First-principles data

| Crystal | Space group | System | Functional | Remark | Result |
|---|---|---|---|---|---|
| vacant Si site on the Si-terminated (111) facet of TiSi2 in the C54 structure | - | top atoms shifted to the lowest form found in the cut's own cell, with a the shortest axis and c the longest | PBEsol + transition-state theory with r2SCAN vibrations | the same calculation in r2SCAN missed its lab check on pure metals' adatoms; its lowest form is 2 × Si vacancy plus Si adatom; a lower path may exist; a lower form of the defect may exist; the path runs obliquely to this direction | log10 of the surface-defect hopping diffusivity in cm²/s at 300 °C, parallel to [-110] -9.7; log10 [δ_sD_s (cm³/s)] along [-110], 100 °C, stoichiometric compound -29.1; log10 [δ_sD_s (cm³/s)] along [-110], 300 °C, stoichiometric compound -22.6; log10 [δ_sD_s (cm³/s)] along [-110], 400 °C, stoichiometric compound -20.8 |
| intermediate species in the vapor-phase ligand exchange of In(CH3)3 with BH3 producing InH(CH3)2 and BH2CH3 | - | singlet, with both the old and the new bonds | ωB97X-D3(BJ) | - | ΔS(298 K, 1 bar) relative to separated reactants -148.7 J/(mol K); r(In–B) for the extra bond linking the two reactants 2.45 Å; Mayer bond order (MBO) of the additional In–B bond linking the reactants 0.25; net charge of the first reactant fragment from Hirshfeld population analysis 0.31 e |
| gaseous HfMeCl2 | - | name: dichloro(methyl)hafnium | ωB97M-V//ωB97X-D3(BJ) | - | Hf 5d contribution to the hole orbital after ionisation without geometry relaxation 64 %; Hf 6s contribution to the hole orbital after ionisation without geometry relaxation 29 %; residual weight of the vertically ionized orbital after projecting out the occupied free-atom shells 7 %; √⟨r²⟩ of the orbital emptied upon vertical ionization 1.6 Å |
| gaseous SiMe2(OMe) | - | name: methoxodimethylsilicon | B2GP-PLYP-D3(BJ)//ωB97X-D3(BJ) | not checked against measurements | ionization energy without geometry relaxation 7.18 eV; ionization energy (adiabatic) 5.92 eV; vertical EA 0.25 eV; EA_adiab 0.86 eV; vertical detachment energy (VDE) of the anion 1.47 eV |
| TaP | I41md | free-standing 0.49 nm diameter [100] nanowire, 4 atoms per repeat, as Ta2P2, 300 K, current along the wire | PBEsol on rescaled r2SCAN geometries | not checked against measurements | ballistic conductance at -0.2 eV relative to the Fermi level 2.12 G₀; ballistic conductance at -0.1 eV relative to the Fermi level 2.18 G₀; ballistic conductance at +0.1 eV relative to the Fermi level 0.969 G₀; ballistic conductance at +0.2 eV relative to the Fermi level 1.01 G₀ |
| cubic Sc2O3 | - | Na interstitial | HSE | a lower state may be missing; the carriers may be the host's own; this method missed its lab check on levels | luminescence band width at 300 K for capture of a hole by the defect with charge 0 0.67 eV |
| amorphous In-Ga-Zn oxide (In:Ga:Zn = 4:1:1) | - | In atom (bonded to 6 O; 2.56 Å from the defect) at interstitial H (charge +1; as a hydroxyl; nearest metals In at 2.3 Å, In at 2.6 Å, Zn at 2.6 Å, In at 2.6 Å and In at 2.8 Å) | LAK on r2SCAN geometries | such values missed their lab check, which had only other elements; a learned potential made the glass | ¹¹⁵In C_Q -153 MHz |
| monoclinic HfO2 | #14 | Ru on the Hf site | r2SCAN with HSE06 band edges | - | lowest stable charge state q -4 e |
| reduced-density amorphous InGaZnO4 (ρ = 5.53 g cm⁻³) | - | Zn atom (bonded to 4 O; 3.59 Å from the defect) at an O vacancy (charge 0; the missing O was bonded to 2 In and 2 Zn; nearest metals In at 1.6 Å, In at 1.9 Å, Zn at 2.4 Å, Zn at 3.1 Å and Ga at 3.6 Å) | HSE06 on r2SCAN geometries | such values missed their lab check; a learned potential made the glass | electric quadrupole interaction constant C_Q(⁶⁷Zn) 37.3 MHz |
| fluorinated wurtzite ZnO(10-10), with 11.9 F per nm² | - | reaction Zn(CH3COO)* + F* → Zn vacancy + ZnF(CH3COO)(g) at a top Zn atom (originally bonded to 4 F and 1 O), 1.34 nm² cell | RPBE//r2SCAN+rVV10 | not checked against measurements; the surface is metastable, as it has a lower form | E_des(etch product) 0.94 eV |
| MgO | - | Cr on the Mg site | r2SCAN with HSE06 band edges | a charge may not be stable; the carriers may be the host's own; this method missed its lab check | max. stable charge state q 3 e |
| clean Ru(0001) | - | reaction [C2H3O2]* + MoCl5 → Cl* + [C2H3O2]MoCl4* at a full inhibitor layer of acetic acid (bound by AcOH → C2H3O2* + ½ H2; 7.6 per nm²), 1.57 nm² cell | optB88-vdW//r2SCAN+rVV10 | not checked against measurements; the adsorbed precursor is ionized, so this holds only at about one per cell | activation barrier from the adsorbed state 2.46 eV |
| amorphous In-Ga-Zn oxide (In:Ga:Zn = 1:4:1) | - | O atom (neighbours Ga at 1.85 Å (which has 3 O), Ga at 1.85 Å (4 O), Ga at 1.92 Å (5 O); 2.95 Å from the defect) at an O vacancy (charge +1; the missing O was bonded to 1 In and 2 Ga; nearest metals Ga at 1.7 Å, Ga at 2.2 Å, In at 2.5 Å, Ga at 3.1 Å and Ga at 3.4 Å) | LAK on r2SCAN geometries | not checked against measurements; a learned potential made the glass; this form is never the stable one in HSE06 | oxygen-17 isotropic hyperfine coupling (HFC) -71.3 MHz; smallest-magnitude principal value of the ¹⁷O hyperfine tensor -59.5 MHz; ¹⁷O hyperfine principal value (intermediate in magnitude) -59.7 MHz; largest-magnitude principal value of the ¹⁷O hyperfine tensor -94.5 MHz |
| Al(N(CH3)2)2(Cp)* → Al(N(CH3)2)2* + (Cp)* on the Al/Rh-terminated RhAl(110) surface | - | - | rev-vdW-DF2 | this method missed its lab check; an earlier saddle may be higher | barrier height from the adsorbed reactant to the transition state 0.08 eV; ETS relative to the gas-phase reactant -2.83 eV |
| polar orthorhombic (Pca21) HfO2 with C on 6.25% of the cation sites | - | stress-free, one quasi-random Hf30C2O64 cell | r2SCAN+rVV10 | - | volume per cation 33.14 Å³; average polar distortion amplitude per anion, measured from the fluorite positions 0.262 Å |
| polar Pca2₁ phase of ZrO2 with 6.25 cat.% Sc and compensating vacancies on 1.56% of O sites | - | clamped to the polar phase's (111) plane at 0% biaxial strain, in its own lowest orientation, one quasi-random Zr30Sc2O63 cell | GGA-PBEsol | not checked against measurements | pseudocubic lattice parameter, shortest axis 5.053 Å; median of the three pseudocubic lattice parameters 5.081 Å; largest of the three pseudocubic cell lengths 5.244 Å |
| intermediate IM1 of aqueous-phase Si–N cleavage by HF in the Si3N4 model cluster Si(NH2)2F-NHSiH3 | - | 4 further explicit waters, etchant at 1 mol/L, associative path; at this point: adduct | B3LYP-D4/C-PCM | - | d(Si–N) for the bond to the leaving group 1.724 Å |
| Si0.5Ge0.5(100)-(2×1), with one H on each dimer atom | - | etch step H(g) → H (on its neighbour Si), with the surface's Ge-Si parted (the first reaction of H• near the Ge-Si back bond of (*Si)2GeH2; once the site has reacted with 1 H2), at a site where one Si atom starts bonded to Si at 2.36, Ge at 2.38, Ge at 2.39, Ge at 2.40 Å, 1.22 nm² cell | HSE06-D3(BJ)//r2SCAN+rVV10 | not checked against measurements; one random arrangement of the alloy | energy of reaction, separated reactants to product -0.92 eV |
| isolated neutral He–Ge atom pair | - | lowest electronic state found, head-on collision, by centre-of-mass energy | scalar-relativistic LDA | not checked against measurements | distance of closest approach r0 at E = 1 eV 1.518 Å; distance of closest approach r0 at E = 3 eV 1.290 Å; distance of closest approach r0 at E = 10 eV 1.036 Å; distance of closest approach r0 at E = 30 eV 0.813 Å; distance of closest approach r0 at E = 100 eV 0.577 Å; distance of closest approach r0 at E = 300 eV 0.3805 Å |
| amorphous InGaZnO_x (In/Ga/Zn molar ratio 3/1/2) | - | Zn atom (bonded to 4 O; to 5 O without the defect; 1.99 Å from the defect) at an O vacancy (charge 0; the missing O was bonded to 1 In and 3 Zn; nearest metals In at 1.7 Å, Zn at 2.0 Å, Zn at 2.3 Å, Zn at 2.5 Å and Zn at 3.4 Å) | r²SCAN | not checked against measurements; a learned potential made the glass; it may ionize in a larger cell; with the core hole its sign may differ | Zn 1s XPS binding energy shift (initial-state approximation) referenced to the mean of all Zn sites in the defect-free film 0.39 eV; initial-state Zn 1s core-level binding energy shift relative to the same atom in the defect-free structure 0.56 eV |
| beta-Si3N4 | - | P on the N site, charge +2, C3 symmetry, atom: the defect's P, with 1 N and 3 Si as neighbours | r²SCAN | - | highest local vibrational mode (LVM) frequency with only this atom allowed to move 508 1/cm; middle principal Einstein frequency of the atom with the rest of the lattice held fixed 507 1/cm; ν̃_E (softest axis, all other atoms fixed) 388 1/cm |
| thermal ALD of Rh on Rh(211) from Rh(acac)3, then NH3 | - | doses: 10 Pa for 2 s then 100 Pa for 10 s, with 5 s purges, acac: acetylacetonate | a mean-field microkinetic model on r2SCAN+rVV10//rev-vdW-DF2 (worse than guessing on published processes) | this model missed its lab check; every site acts as a step edge in the model; the model has no sink for the precursor's carbon, so any that stays limits growth; saturation is unsure, as dense layers rebuild the surface; the slab's lower magnetic state isn't used; self-limited growth | net Rh GPC at 400 °C 0.77 atoms/nm² |
| P42/nmc tetragonal HfO2, Dy on 6.25% of cation sites, compensating O vacancies on 1.56% of O sites | - | stress-free, one quasi-random Hf30Dy2O63 cell | r2SCAN+rVV10 | this method missed its lab check | energy above the polar orthorhombic phase (Pca2_1) 40.4 meV per formula unit |
| dissociative attachment of a free electron to CuClBr (gas phase, products CuCl⁻ and Br) | - | - | ωB97M-V//ωB97X-D3(BJ) | not checked against measurements; the double hybrid and the other functionals disagree | 0 K thermochemical limit for the reaction 0.71 eV |
| gas-phase reaction SiMe3(NH2) → SiMe3 + NH2 | - | - | PBE0-D3(BJ) | not checked against measurements | bond-breaking enthalpy at 298 K 434.2 kJ mol⁻¹; entropy of reaction, ΔS_rxn (T = 298 K, P = 1 bar) 156 J/(mol K) |
| Si4O5N2 on Si(001) | - | Si dangling bond (backed by three Si, a model of the Pb1 centre) near the interface, 1.0 Å into the Si from interface 2, total charge 0, reaction: among the atoms of Si-F + H2O, a step that breaks Si-F and Si-O and forms Si-O and Si-F | r2SCAN + transition-state theory with a kT/h prefactor | one path at one site in one model; a more direct path may be much lower; not checked against measurements | log10 of the forward rate per second (at 125 °C) -18.2; log10 of the forward rate per second (at 400 °C) -5.3; log10 of the reverse rate per second (at 125 °C) -7.8; log10 of the reverse rate per second (at 400 °C) 0.9 |
| ordered Hf0.5Zr0.5O2 | #7 | Co on the Hf site, net spin 2 μB at charge +1 and 3 μB at charge 0, in a metastable form at charge 0 | HSE | the same atoms are lower as another defect | offset ΔQ of the potential energy curve minima for charge states +1 and 0 3.46 amu^½ Å; maximum displacement of any atom between the q = +1 and q = 0 geometries 0.32 Å |
| Ge lattice diffusion in face-centred cubic Au | - | - | GGA-PBEsol | the same calculation in r2SCAN missed its lab check | energy of substitutional Ge relative to the lowest-energy Ge configuration there 0.00 eV; energy of substitutional Ge paired with an Au-site vacancy, relative to the lowest-energy Ge state there 0.49 eV |
| N on Se's site in free-standing monolayer WSe2 (2H) under 4% biaxial tension | - | - | rev-vdW-DF2 | a lower bound, as the guest's own compounds aren't counted; not checked against measurements | defect formation energy in the neutral charge state, W-rich limit, N2 gas as the N reservoir 0.69 eV; defect formation energy in the neutral charge state, Se-rich limit, N2 gas as the N reservoir 1.37 eV |
| the head-to-tail 90° domain wall on (011) in polar orthorhombic (Pca21) Hf0.75Zr0.25O2 | - | a twin that exchanges b and c, by the operation (a,c,-b), cations ordered with one Zr in each 12-atom cell | r²SCAN | not checked against measurements | EDW 581.5 mJ/m²; barrier for rigid one-step wall motion, O staying in its cation tetrahedron 132.7 mJ/m²; polarization discontinuity across the wall, O retained in its cation tetrahedron 73.8 μC/cm2 |
| SiMe3(NMe2) adsorbed on bare AlN(10-10) | - | coverage 1.08 per nm², reacted: split into SiC4H12N (on Al and N) and CH3 (on Al), 1 Si-C bond opened | rev-vdW-DF2//r2SCAN+rVV10 | not checked against measurements; other products may be lower | energy of reactive adsorption from the gas phase, negative for exothermic adsorption -3.43 eV |
| bare NiSi(010), in the setting Pnma, whose b is the shortest axis versus amorphous SiO2 with 4.1 OH per nm² | - | initial uptake of MoCl5 after the inhibitor aniline (100 Pa; a full layer wherever it stays), precursor at 10 Pa | transition-state theory on r2SCAN+rVV10 (no better than guessing on published processes) | this method missed its lab check on sticking probabilities; first steps on ideal surfaces, not a film's selectivity; one patch of a glass that a learned potential made; the slab has a lower form; this approach missed its lab check on selectivity; uptake on NiSi(010) is rough; uptake on SiO2 may be too low | log₁₀ of the uptake-rate ratio of NiSi(010) to SiO2 at 250 °C 1.0; log₁₀ of the uptake-rate ratio of NiSi(010) to SiO2 at 400 °C 1.8 |